Calculated properties

compound & method & remark & result \\
\hline
1L-PtTeS/1L-Mo₀.₇₅W₀.₂₅S₂ & r²SCAN+rVV10 with HSE06 band edges & this method failed a lab check: barrier for holes & valence band step from PtTeS to Mo₀.₇₅W₀.₂₅S₂ 0.282 eV \\
cubic FeRh (110) contact to rhombohedral CdCN₂ (01-12) & r²SCAN+rVV10 with HSE06 band edges & this method failed a lab check: a barrier's change between two metals on one substrate & E_c − E_F at the interface 1.56 eV; E_F − E_v at the interface 2.04 eV \\
WSi2 on AlGaSb2(110) & DFT (r2SCAN) & - & interfacial energy γ 1.82 J m-2 \\
Fm-3m PbTe(110) on P31c Si3N4(10-10) & r²SCAN+rVV10 with HSE06 band edges & - & valence band step from Si₃N₄ to PbTe 1.81 eV \\
In₀.₃₁₂₅Al₀.₆₈₇₅As₀.₁₂₅P₀.₈₇₅/GaPSb (37.5% Sb) heterojunction grown on GaAs(001) & HSE06 with spin–orbit coupling & - & conduction band step from In₀.₃₁₂₅Al₀.₆₈₇₅As₀.₁₂₅P₀.₈₇₅ to GaP₀.₆₂₅Sb₀.₃₇₅ 0.348 eV; valence band step from GaP₀.₆₂₅Sb₀.₃₇₅ to In₀.₃₁₂₅Al₀.₆₈₇₅As₀.₁₂₅P₀.₈₇₅ -1.026 eV; calculated E_g(In₀.₃₁₂₅Al₀.₆₈₇₅As₀.₁₂₅P₀.₈₇₅) 2.061 eV; calculated E_g(GaP₀.₆₂₅Sb₀.₃₇₅) 1.383 eV \\
Ni(001) on Li3PO4(110) (lithiophosphate structure) & r²SCAN+rVV10 with HSE06 band edges & - & E_c − E_F at the interface 4.21 eV \\
MgTe/Hg0.6875Cd0.3125Se0.125Te0.875 on CdTe(001) & HSE06 with spin–orbit coupling & a layer has next to no gap & conduction band step from MgTe to Hg₀.₆₈₇₅Cd₀.₃₁₂₅Se₀.₁₂₅Te₀.₈₇₅ -1.961 eV; valence band step from Hg₀.₆₈₇₅Cd₀.₃₁₂₅Se₀.₁₂₅Te₀.₈₇₅ to MgTe -0.952 eV; calculated E_g(MgTe) 2.935 eV; calculated E_g(Hg₀.₆₈₇₅Cd₀.₃₁₂₅Se₀.₁₂₅Te₀.₈₇₅) 0.022 eV \\
R-3m Y2C(0001) on P42/nmc HfO2(101) & r²SCAN+rVV10 & this method failed a lab check: work of separation & work of separation 1.84 J m-2 \\
R-3m Pt2Te3(0001) on Fd-3m TiW(111) [bcc (111)] & r²SCAN+rVV10 & - & work of separation 2.57 J m-2; shortest nearest-neighbour distance across the interface 2.74 Å; ΔΦ (Pt₂Te₃ relative to TiW) 1.13 eV \\
interface between Au (001) and W₂C (111) (ζ-Fe2N type) & r²SCAN+rVV10 & - & work of separation 2.95 J m-2; adhesion energy W_ad (capped at twice the metal's surface energy) 2.79 J m-2; Young–Dupré contact angle 0 °; metal–substrate distance 1.65 Å \\
Hf₅Ge₃ contact on SiGe (001) & DFT (r2SCAN) & - & interfacial energy γ 0.82 J m-2 \\
amorphous Y0.9B0.1O1.5 on GaN & r²SCAN with hybrid band edges & a learned potential made the glass; this method failed a lab check: barrier for electrons & CBO (Y₀.₉B₀.₁O₁.₅ minus GaN) 1.495 eV \\
tetragonal MgSiAs₂ (110) covered by chalcopyrite MgGeP₂ (110) & r²SCAN+rVV10 & not checked against measurements & valence band step from MgSiAs₂ to MgGeP₂ -0.31 eV; conduction band step from MgSiAs₂ to MgGeP₂ -0.07 eV \\
bilayer ScAgP2Se6 & r²SCAN+rVV10 & this method failed a lab check: work of separation & work of separation 0.256 J m-2 \\
P-3m1 La2O3(0001) on Im-3m Ta(111) & r²SCAN+rVV10 & this method missed its lab check & clamped-ion relative permittivity of the film in the thickness direction 4.42 \\
Co(0001) on Si2N2O(110) (sinoite structure) & r²SCAN+rVV10 & - & metal–substrate distance 1.86 Å \\
P-3m1 Ta2C(0001) on P63mc ZnO(10-10) & r²SCAN+rVV10 & - & shortest nearest-neighbour distance across the interface 2.02 Å; interfacial dipole 0.56 eV \\
MgS0.4375Te0.5625/ZnTe on GaSb(001) & HSE06 with spin–orbit coupling & - & conduction band step from MgS₀.₄₃₇₅Te₀.₅₆₂₅ to ZnTe 0.020 eV; valence band step from ZnTe to MgS₀.₄₃₇₅Te₀.₅₆₂₅ -0.955 eV; calculated E_g(MgS₀.₄₃₇₅Te₀.₅₆₂₅) 2.893 eV; calculated E_g(ZnTe) 1.959 eV \\
interface between Rh (111) and MoO₂ (−101) (tugarinovite type) & r²SCAN+rVV10 & this method failed its lab check & work of separation 1.92 J m-2; adhesion energy W_ad (capped at twice the metal's surface energy) 1.92 J m-2; Young–Dupré contact angle 106 ° \\
largely disordered AgSr on amorphous HfO2 with 4.5 O/nm² between them & DFT (r2SCAN) & a learned potential made the glass & work function of the separated electrode 2.861 eV \\
CaSi contact on Si (001), with Ga segregation & DFT (r2SCAN) & - & interfacial energy γ 0.53 J m-2 \\
orthorhombic LaYO₃ (001) covered by tetragonal InGaSb₂ (100) [zincblende (110)] & r²SCAN+rVV10 with HSE06 band edges & - & valence band step from LaYO₃ to InGaSb₂ 3.05 eV; conduction band step from LaYO₃ to InGaSb₂ -3.19 eV \\
orthorhombic Sb₂Se₃ (101) covered by orthorhombic LaAsTe (001) & r²SCAN+rVV10 with HSE06 band edges & - & valence band step from Sb₂Se₃ to LaAsTe 0.92 eV; conduction band step from Sb₂Se₃ to LaAsTe 0.04 eV \\
interface between Pb (001) and WSi₂ (110) (molybdenum disilicide type) & r²SCAN+rVV10 & - & work of separation 1.49 J m-2; adhesion energy W_ad (capped at twice the metal's surface energy) 0.93 J m-2; Young–Dupré contact angle 0 °; metal–substrate distance 2.55 Å \\